Computed values

We ran DFT (r2SCAN) on tetragonal Sr2YMg (P4mm) and found that its saturation magnetization is 0.092 T and its spin polarization at the Fermi level is 47 %. We ran r2SCAN+rVV10 on rhombohedral CsPuSeS (R3m) and found that its saturation magnetization is 0.46 T. When Y3Ni8Ir (R-3m) is calculated with DFT (r2SCAN), the saturation magnetization is 0.15 T and the spin polarization at the Fermi level is -29 %. We ran DFT (r2SCAN) on cubic Gd2TcGa6 (Fm-3m) and found that its saturation magnetization is 0.097 T and its spin polarization at the Fermi level is 19 %. When tetragonal CeMn2UO8 (I-4) is calculated with r2SCAN+U, the saturation magnetization is 0.64 T. When orthorhombic Ni6RuPt5 (Immm) is calculated with DFT (r2SCAN), the saturation magnetization is 0.66 T and the spin polarization at the Fermi level is -61 %. We ran DFT (r2SCAN) on SrCo2AsP (I4mm) and found that its saturation magnetization is 0.16 T and its spin polarization at the Fermi level is 27 %. We ran r2SCAN+rVV10 on GdScSb (P4/nmm) and found that its saturation magnetization is 0.070 T and its spin polarization at the Fermi level is 42 %. We ran DFT (r2SCAN) on orthorhombic FeRh2Pt (Pmm2) and found that its saturation magnetization is 0.85 T and its spin polarization at the Fermi level is -7 %. We ran r2SCAN+U on hexagonal Ce3TaO6Br3 (P6_3/m) and found that its saturation magnetization is 0.11 T and its spin polarization at the Fermi level is 100 %. We ran DFT (r2SCAN) on tetragonal Ti8MnCu3 (P4/mmm) and found that its saturation magnetization is 0.19 T and its spin polarization at the Fermi level is -27 %. We ran DFT (r2SCAN) on Sc6PtGe2Se3 (C2/m) and found that its saturation magnetization is 0.022 T and its spin polarization at the Fermi level is -19 %. When cubic Cs2TlCeF6 (Fm-3m) is calculated with r2SCAN+U, the saturation magnetization is 0.048 T. We ran DFT (r2SCAN) on cubic ZrNi4Pd (F-43m) and found that its saturation magnetization is 0.19 T and its spin polarization at the Fermi level is -59 %. We ran DFT (r2SCAN) on orthorhombic V9Au2Al (Pmmm) and found that its saturation magnetization is 0.010 T and its spin polarization at the Fermi level is 2 %. We ran r2SCAN+U on Np6PuO12 (P-1) and found that its saturation magnetization is 1.03 T and its spin polarization at the Fermi level is 100 %. When monoclinic Zn2PaBr8 (C2/m) is calculated with r2SCAN+rVV10, the saturation magnetization is 0.029 T. We ran DFT (r2SCAN) on tetragonal Co2Ga (I4/mmm) and found that its saturation magnetization is 1.07 T and its spin polarization at the Fermi level is -58 %. We ran DFT (r2SCAN) on rhombohedral Cs2CuU3O12 (R-3m) and found that its saturation magnetization is 0.059 T and its spin polarization at the Fermi level is 38 %. When tetragonal Na2SrUS4 (I-4m2) is calculated with DFT (r2SCAN), the saturation magnetization is 0.12 T. When vacancy-ordered double perovskite Rb2RuCl6 is calculated with r2SCAN+rVV10, the saturation magnetization is 0.099 T. When triclinic Mn3Ti3Sb2O16 (P1) is calculated with r2SCAN+U, the saturation magnetization is 0.46 T. When K2TaCl6 (Fm-3m) is calculated with r2SCAN+rVV10, the saturation magnetization is 0.050 T. We ran DFT (r2SCAN) on CrMnRuGe (F-43m) and found that its saturation magnetization is 0.22 T and its spin polarization at the Fermi level is 91 %. We ran DFT (r2SCAN) on Ba4MgSbO8 (Cmmm) and found that its saturation magnetization is 0.052 T and its spin polarization at the Fermi level is -100 %. We ran r2SCAN+U+rVV10 on triclinic NbMoBr6Cl4 (P1) and found that its saturation magnetization is 0.034 T. When monoclinic Cs3WCl2F6 (C2/m) is calculated with r2SCAN+U, the saturation magnetization is 0.033 T. When monoclinic Y8IrZn2 (C2/m) is calculated with DFT (r2SCAN), the saturation magnetization is 0.013 T and the spin polarization at the Fermi level is 1 %. When cubic Ni2CuAl (Fm-3m) is calculated with DFT (r2SCAN), the saturation magnetization is 0.080 T and the spin polarization at the Fermi level is -12 %. When tetragonal Ni8Cu (I4/mmm) is calculated with DFT (r2SCAN), the saturation magnetization is 0.69 T and the spin polarization at the Fermi level is -79 %. When triclinic Ca4Al3CrSiBO14 (P1) is calculated with r2SCAN+U, the saturation magnetization is 0.080 T. When Y9Mg3C2 (P-3m1) is calculated with DFT (r2SCAN), the saturation magnetization is 0.056 T and the spin polarization at the Fermi level is -64 %.